Simulation summary

Fe8Co7Ni (space group Fmmm), Ru substituting for Co (site 1 of 4), 1 in 14; r2SCAN; density of states within about 0.4 eV of the Fermi energy 0.569 states/eV per atom; electron spin polarization in an energy window around EF -51.15 %; net spin magnetization integrated over the cell 74.89 Bohr magnetons; highest spin moment of any atom 3.123 Bohr magnetons
monoclinic Al₂AsGa₂Sb₃ (space group Pm, #6), substitutional lead on the gallium site (Pb_Ga) (site 4 of 4), site fraction 1/8; r²SCAN+SOC (remark: doubtful: it includes the strain energy of another functional's geometry); energy of substitution 1.40 eV
La5IrGa2 (space group Pbam); HSE06; density of states within about 0.4 eV of the Fermi energy 0.789 states/eV per atom
rhombohedral CaCr₂HfO₆ (space group R3, #146), substitutional manganese on the chromium site (Mn_Cr) (site 1 of 2), site fraction 1/8; r²SCAN+rVV10; net spin magnetization integrated over the cell 1 Bohr magnetons; highest spin moment of any atom 3.370 Bohr magnetons
tetragonal AgIn₅Te₈ (space group P4̄2m, #111), substitutional iodine on the tellurium site (I_Te) (next to 1 Ag and 2 In), site fraction 1/16; r²SCAN+SOC (remark: doubtful: it includes the strain energy of another functional's geometry); energy of substitution 0.32 eV
tetragonal AlGa₅Sn (space group P4/mmm, #123), neutral interstitial hydrogen atom (Hᵢ), pure-element reservoirs, 28-atom supercell; HSE06 (remark: doubtful: it includes the strain energy of another functional's geometry); E_form 1.47 eV
tetragonal CuInMgTi (space group P4mm, #99), (110) facet, 8.5 Å thick; PBEsol; density of states within about 0.2 eV of the Fermi energy 0.937 states/eV per atom
Zr4OsRu3Fe4Sn4 (space group P-43m); AM05; density of states within about 0.4 eV of the Fermi energy 0.375 states/eV per atom
monoclinic AlAuCu₂Mg₄ (space group C2/m, #12); SOGGA; calculated electronic band gap 0.00 eV
PtNi2Cu3Al6 (space group I4mm), In substituting for Al (next to 6 Al, 2 Cu, 4 Ni and 2 Pt), 4.17% In; BEEF-vdW; density of states within about 0.4 eV of the Fermi energy 0.277 states/eV per atom
trigonal AuCu₅Sn₆ (space group P3̄1m, #162); r2SCAN; unit-cell edge length a 7.235 Å; cell length c 5.122 Å; ρ_calc 8.774 g/cm3; average nearest-neighbor distance 2.621 Å; shortest interatomic contact 2.561 Å
HfSi3Ge3C7 (space group Cm); PET-OMAD-S (machine-learned potential); polycrystalline shear wave velocity 4.346 km/s; Debye temperature from elastic constants 632.3 K
monoclinic MoSi₄Ta₇ (space group C2, #5), middle impurity pair; LDA; density of states within about 0.4 eV of the Fermi energy 0.641 states/eV per atom
trigonal Ba₃CrO₉Ta₂ (space group P3̄m1, #164); r²SCAN+rVV10; net spin moment 0.13 μB/atom
orthorhombic ordered Zr₀.₄Ti₀.₆C (space group Immm, #71), substitutional scandium on the titanium site (Sc_Ti) (site 2 of 2), site fraction 1/15; r²SCAN+SOC; density of states within about 0.4 eV of the Fermi energy 0.151 states/eV per atom
orthorhombic MgP₂ (space group Pna2₁, #33); PBEsol; compression modulus 56 GPa
hexagonal Sn₃SrTi (space group P6₃/mmc, #194), (112̄0) facet, 13.8 Å thick; r2SCAN; density of states within about 0.2 eV of the Fermi energy 0.621 states/eV per atom
Ti3Pt (space group Pm-3n), Al substituting for Ti, 1 in 24; HSE06; energy of substitution -0.33 eV
Ga₃RhSn₂Y₃, (10-10) film, approximately 12 Å thick, indexed in the ordered unit cell, with Ge on the outermost Sn sites; SG4; work function φ 3.08 eV
tetragonal BaCaPt (space group P4/nmm, #129); PBEsol; V/N 29.9 Å^3/atom
monoclinic Al₂As₄Ga₃P (space group Cm, #8), (010) facet, 6.0 Å thick; PET-MAD-S 1.6 (machine-learned potential); surface energy σ 0.82 J m-2
rhombohedral Al₂GaNi₄Y (space group R3̄m, #166); HSE06; calculated electronic band gap 0.00 eV
CaHfK2Se4 (space group P2/m), Rb at the K position (site 2 of 2), 1 out of 8; MACE-MPA-0 (machine-learned potential); energy of substitution 0.26 eV
orthorhombic CuF₃Na (space group Pnma, #62), (001) facet, 10.7 Å thick; SOGGA (remark: doubtful: it includes the strain energy of another functional's geometry); surface energy σ 0.32 J m-2
monoclinic In₅S₂SeTe₂ (space group C2/m, #12), neutral selenium antisite on the tellurium site (Se_Te), pure-element reservoirs, 30-atom supercell; MACE-MPA-0 (machine-learned potential); E_form -0.32 eV
tetragonal NiRu₈ (space group I4/mmm, #139); PET-OMat-S (machine-learned potential); second-order elastic constant C44 216.4 GPa; highest Γ-point phonon frequency of the simulation cell 236.8 cm^-1; νH 0.256; aggregate compressional wave velocity VP 6.445 km/s; polycrystalline shear wave velocity 3.690 km/s; Debye temperature from elastic constants 512.2 K
TiAlNb2C4 (space group C2/m), (010) surface, 7.7 Å film; PBEsol; surface energy σ 3.43 J m-2
tetragonal F₂OSb₂Sr₂Zr₂ (space group I4/mmm, #139), neutral strontium vacancy defect (Vac_Sr), 36 atoms/cell; HSE12s; density of states within about 0.4 eV of the Fermi energy 0.238 states/eV per atom
monoclinic PdTe₆V₂ (space group C2/m, #12); LDA (remark: doubtful: it includes the strain energy of another functional's geometry); heat of formation -0.26 eV/atom
trigonal AsGa₅InSb₅ (space group P3m1, #156), substitutional selenium on the antimony site (Se_Sb) (site 1 of 5), site fraction 1/20; HSE06; calculated highest occupied to lowest unoccupied eigenvalue gap 0.000 eV
rhombohedral As₂IrLa (space group R3̄m, #166), (112̄0) facet, 10.2 Å thick; r²SCAN+SOC (remark: doubtful: it includes the strain energy of another functional's geometry); surface energy σ 1.20 J m-2
hexagonal B₂Fe (space group P6₃/mmc, #194), (101̄0) facet, 9.6 Å thick; r2SCAN; net spin moment 0.18 μB/atom